## the gas-phase dissociation SnH2I2⁻ → SnHI2⁻ + H
ωB97M-V//ωB97X-D3(BJ) results
remark: not checked against measurements
ΔE_diss(0 K): 1.35 eV

## O-deficient monoclinic HfO2 (P21/c) with 1.56% of O sites vacant and uncompensated, clamping: polar-phase (111) plane at +2% biaxial strain, orientation: lowest in energy for this phase, cell: Hf32O63
DFT-LDA results
remark: not checked against measurements
min(apc, bpc, cpc): 4.880 Å
pseudocubic lattice parameter bpc, with apc ≤ bpc ≤ cpc: 5.034 Å
longest pseudocubic axis: 5.263 Å

## bare Al(111), C atom (in CH3; bonded to 3 H, and to Al of the surface) of the adsorbed product of the step SiMe3* → SiMe2* + Me* (earlier: SiMe3(NMe2) dissociates at its bond to NMe2), coverage 0.91 per nm²
RPBE ΔSCF on r2SCAN+rVV10 geometries results
remark: its lab check passed, but had no case like this; the product may have lower forms
C 1s core-level binding energy (CLBE, Fermi-level reference, aligned to one measured peak): 283.53 eV

## gaseous IF5
PBE0-D3(BJ) results
permanent electric dipole moment: 2.38 D
HOMO level: -10.64 eV
calculated HOMO–LUMO gap: 8.21 eV
zero-point vibrational energy: 30.4 kJ/mol
standard molar entropy S°_m(298 K): 338 J/(mol K)
calculated harmonic wavenumber of the strongest IR absorption band: 642 cm-1

## adsorbate-free Cu(111) surface, ordered monolayer of the sulfonic acid C4H10O3S (R-SO3H → RSO3* + ½ H2, R = butyl), areal density 4.55 nm⁻², 1-molecule supercell
rev-vdW-DF2 results
remark: this kind of calculation missed its lab check
molecular layer thickness, taken as the vertical distance from the uncoated surface's top atom to the layer's top atom, H not counted: 7.2 Å

## B2 NiAl (space group Pm-3m), Si on Ni's site
RPBE results
remark: not checked against measurements
isotropic elastic dipole (positive for lattice expansion): 4.6 eV

## short-circuited Pt/PbTiO3/Pt heterostructure (tetragonal P4mm film, all layers (001)-oriented), 17 cation planes thick, ending in TiO2, fcc Pt strained to fit the film, abrupt single-domain model, with Zr in place of all the outermost cations at its top interface, polarized away from the top interface, planes counted from the interface that the polarization points away from
r2SCAN+rVV10 results
remark: not checked against measurements
average cation Bader charge in cation layer 13: 2.29 e
average cation Bader charge in cation layer 14: 1.43 e
average cation Bader charge in cation layer 15: 2.28 e
average cation Bader charge in cation layer 16: 1.43 e
average cation Bader charge in cation layer 17: 2.12 e

## gas-phase electron-impact dissociative ionization e + NH2Br → NHBr⁺ + H + 2e
ωB97M-V//ωB97X-D3(BJ) results
remark: not checked against measurements; a ground state's spin is unsure
thermochemical reaction threshold ΔE(0 K): 14.12 eV

## gas-phase reaction MoOF3 → MoF3 + O
a collision-limit estimate on PBE0-D3(BJ) results
remark: not checked against measurements
log10(k∞,max/s⁻¹) at 200 °C: -45.6
log10(k∞,max/s⁻¹) at 300 °C: -34.7
log10(k∞,max/s⁻¹) at 400 °C: -27.1

## gaseous ZnCl(OiPr), name: chloro(isopropoxo)zinc
B2GP-PLYP-D3(BJ)//ωB97X-D3(BJ) results
remark: not checked against measurements; the ion is at best metastable
adiabatic ionisation energy: 9.48 eV

## isolated system of one neutral iron atom and one neutral hafnium atom, lowest electronic state identified
scalar-relativistic r2SCAN results
energy gap between the two lowest electronic configurations found at 1.3 Å: 0.77 eV
energy gap between the two lowest electronic configurations found at 1.4 Å: 0.87 eV
energy gap between the two lowest electronic configurations found at 1.8 Å: 0.47 eV

## gaseous GeH2F2, name: difluorogermane
ωB97M-V without VV10//ωB97X-D3(BJ) results
permanent electric dipole moment: 2.75 D

## gas-phase dissociation In(CH2tBu)Cl2⁻ → In(CH2tBu)Cl⁻ + Cl
ωB97M-V//ωB97X-D3(BJ) results
remark: not checked against measurements
ΔE_diss(0 K): 3.47 eV

## substitutional Mo on W sites at the (112)[1-10] symmetric tilt grain boundary of C11b-WSi2, solute on the roomiest W site, 0.82 nm² of boundary per solute atom
r2SCAN meta-GGA results
remark: not checked against measurements
impurity segregation energy with respect to a substitutional lattice site in bulk WSi2 (negative if bound): 0.03 eV

## breakdown of Al(CH3)3* into Al(CH3)2* and CH3* on an Mo(110) surface carrying a preadsorbed F layer of 7.1 atoms per nm², A = 1.12 nm²
harmonic transition-state theory on r2SCAN+rVV10//rev-vdW-DF2 results
remark: the same calculation in rev-vdW-DF2 missed its lab check on clean surfaces' barriers; the layer rearranges into a higher form than its reference, and a lower one may exist; no saddle, as the path falls straight to the products; may be too fast, as any rise to the separated fragments isn't counted
log10(k1/s⁻¹), forward step, T = 200 °C: 13.0
log10(k1/s⁻¹), forward step, T = 300 °C: 13.1
log10(k1/s⁻¹), forward step, T = 400 °C: 13.1
log10 of the probability of reaction per impinging gas molecule at 300 °C, provided the layer does not block it: 0.0

## MoO2F2 + CH3OH → MoO(CH3O)(OH)F2 (addition, gas phase)
transition-state theory with Eckart tunneling on ωB97M-V//ωB97X-D3(BJ) results
remark: not checked against measurements; may be far slower at low pressure
log₁₀[k∞(100 °C)/(cm³ molec⁻¹ s⁻¹)]: -20.7
log₁₀[k∞(200 °C)/(cm³ molec⁻¹ s⁻¹)]: -19.5
log₁₀[k∞(300 °C)/(cm³ molec⁻¹ s⁻¹)]: -18.7
log₁₀[k∞(400 °C)/(cm³ molec⁻¹ s⁻¹)]: -18.0